DFT results

Compound	Space group	System	Functional	Remark	Result
Mo3Pt2N	P4132	-	GGA-PBEsol	-	theoretical energy gap 0.0 eV
Ca5AuZn4 (110)	P4/mmm, No. 123	10.2 Å thick film	GGA-PBEsol	-	surface energy per unit area 0.7 J/m²
Au2Sb (0001)	P63/mmc, No. 194	17.1 Å thick film	r2SCAN+SOC	-	surface energy per unit area 1.2 J/m²
Zr4Co3NiSi4	Pm, No. 6	-	PET-OMat-S (machine-learned potential)	-	Voigt–Reuss–Hill shear modulus 87.56 GPa; polycrystalline Young's modulus (Hill) 221.5 GPa; highest zone-center phonon frequency of the computed cell 394.2 1/cm; ΔE_mix vs. Pnma ZrCoSi and Pnma ZrNiSi 6.875 meV/atom; Poisson's ratio (Voigt–Reuss–Hill average) 0.265; longitudinal wave velocity of the polycrystalline aggregate 6.428 km s⁻¹
Mg7ReC12	C2/m	close pair	r2SCAN+D3(BJ)	doubtful: it includes the strain energy of another functional's geometry	pair interaction energy E_int (negative values indicate attraction) -0.586 eV
BaMg2LaCo	P4/mmm	-	vdW-DF-cx	-	DOS near EF (about ±0.4 eV) 0.754 states/eV per atom
Ce2Pd2Pb (100)	P4/mbm, No. 127	3.9 Å thick film	GGA-PBEsol	-	DOS near EF (about ±0.2 eV) 5.080 states/eV per atom
AgCuAu2Sn2 (110)	Cmme, No. 67	5.3 Å thick film	HSE	-	E_vac − EF 4.5 eV